| compound | space group | system | method | remark | result |
|---|---|---|---|---|---|
| trigonal Y3LaO6(11-20) | P3m1, #156 | 5.6 Å film | r2SCAN+rVV10 | - | ionization potential (IP) 4.2 eV |
| delta′-niobium(III) nitride(10-10) | P63/mmc, #194 | 7.7 Å film | r²SCAN | - | N(E) within ~0.2 eV of EF 0.426 states/eV per atom |
| tetragonal AlGa2InP4 | P-4m2, #115 | Al(In)^× defect, 32-atom cell | GGA-PBEsol | - | average outward displacement of the defect's nearest neighbors -0.130 Å; maximum atomic displacement in the host lattice 0.131 Å |
| Cd2HgZn2S5 | R3m | (11-20) surface, 8.0 Å film | r²SCAN | - | conduction band minimum below the vacuum level 4.2 eV |
| monoclinic TiHfGe2Si2(1 0 0) | C2, #5 | 6.6 Å film | SevenNet-l3i5 (machine-learned potential) | - | surface energy 1.4 J/m² |
| orthorhombic WRhO2S2(0 1 0) | Cmmm, #65 | 16.0 Å film | GGA-PBEsol | - | E_vac − EF 5.6 eV |
| orthorhombic PdPtSi2 | Pmn21, #31 | Ga(Si) defect (site 2 of 2), 25% Ga | RPBE | - | N(E) within ~0.4 eV of EF 0.232 states/eV per atom |
| geversite (platinum diantimonide) | - | Sb(Pt)^× defect, 48-atom cell, Sb-rich | r2SCAN+D3(BJ) | doubtful: it includes the strain energy of another functional's geometry | formation energy E_f 1.1 eV |